Zn4TiGe2SiN8 in P21 | r2SCAN meta-GGA | net magnetic moment: 0.00 μB per atom
Ga4GeSb2Te in I-42m, No. 121 | HSE06+D3 | net magnetic moment: 0.00 μB per atom
Sc2ON in Fd-3m, No. 227 | r2SCAN meta-GGA | net magnetic moment: 0.00 μB per atom
TcPt3 in Pm-3m | r2SCAN meta-GGA (remark: the magnetic order is undecided) | net magnetic moment: 0.83 μB per atom
RhCu2SiTe4 in I-42m, No. 121 | HSE06 hybrid DFT (remark: the magnetic order is undecided) | net magnetic moment: 0.00 μB per atom
Ti3ScSrSiN3 in Cmcm, No. 63 | r2SCAN meta-GGA (remark: the magnetic order is undecided) | net magnetic moment: 0.00 μB per atom
SnTe3 in P21, No. 4 | r2SCAN meta-GGA | net magnetic moment: 0.00 μB per atom
Ta17TiMnLi17O36 in Cm, No. 8 | HSEsol (remark: the magnetic order is undecided) | net magnetic moment: 0.07 μB per atom
Pd2Ni3Co in C2/m, No. 12 | r2SCAN meta-GGA | net magnetic moment: 0.83 μB per atom
Al2ZnCuLiS5 in C2221, No. 20 | HSE06 hybrid DFT | net magnetic moment: 0.00 μB per atom
mullite-type Fe4Bi2O9 | r2SCAN meta-GGA | net magnetic moment: 0.00 μB per atom
CaSbAsO6 in P312 | r²SCAN+rVV10 | net magnetic moment: 0.00 μB per atom
CsAg2VSeS3 in Pna21 | r²SCAN+rVV10 | net magnetic moment: 0.00 μB per atom
Gd2KONI2 in Cmme, No. 67 | r²SCAN+rVV10 | net magnetic moment: 0.00 μB per atom
tungsten tetrafluoride in P-1, No. 2 | r2SCAN meta-GGA | net magnetic moment: 0.00 μB per atom
Sn2GeO6 in Pbcn, No. 60 | HSE06 hybrid DFT | net magnetic moment: 0.00 μB per atom